First-principles data

Compound  System  Functional  Remark  Ga 2p XPS binding-energy shift from the element's average in the defect-free film (mean over 6 Ga-occupied sites) [eV]  Lowest shift in Ga 2p core-electron binding energy (ΔCEBE) among 6 gallium sites, measured from the gallium mean in the defect-free film [eV]  Ga 2p core-level binding energy shift relative to the Ga average in the defect-free film (maximum over 6 sites where the atom is Ga) [eV]  Zn 2p XPS binding-energy shift from the element's average in the defect-free film (mean over 5 Zn-occupied sites) [eV]  Lowest shift in Zn 2p core-electron binding energy (ΔCEBE) among 5 zinc sites, measured from the zinc mean in the defect-free film [eV]  Zn 2p core-level binding energy shift relative to the Zn average in the defect-free film (maximum over 5 sites where the atom is Zn) [eV]
InGaZnO4 in the amorphous state  nearest metal to an H on metal at an O vacancy holding two H (charge +2)  r²SCAN ΔSCF  not checked against measurements; a learned potential made the glass; without the cell's charged background, about 0.2 eV higher per unit of positive charge; some sites include a lasting rearrangement of the glass  0.35  0.10  0.70  0.57  0.15  1.30